Simulation summary

| formula | case | theory | remark | result |
|---|---|---|---|---|
| Si(001)-(2×1) with SB steps having rebonded edges and H passivation away from the reaction site | reaction GeH3C4H9(g) → GeH2C4H9* + H* (dissociative adsorption) at two neighbouring rebonded atoms at a step's foot (bare Si and bare Si), surface cell area 4.73 nm² | r2SCAN+rVV10 | this method missed its lab check on barriers; the saddle may be that of another motion | surface reaction barrier from the adsorbed reactant, E_act 0.15 eV; ETS relative to separated reactants -0.45 eV; reverse barrier height Eb,rev 2.36 eV; overall energy barrier (largest rise from any state to a later one) 0.15 eV |
| a-SiO₂ (4.1 OH/nm²) | reaction O-H* + HfCp2Cl2 → O-Hf(C5H5)2Cl* + HCl (HfCp2Cl2 = dichlorobis(cyclopentadienyl)hafnium), 1.45 nm² surface unit cell | rev-vdW-DF2//r2SCAN+rVV10 | r2SCAN+rVV10 missed its lab check on barriers; a lower path may exist; one patch of a glass that a learned potential made; the adsorbed and transition states count from slightly different forms of the surface; the slab has a lower form | ETS − EIS, with the adsorbed state as initial state (IS) 0.93 eV |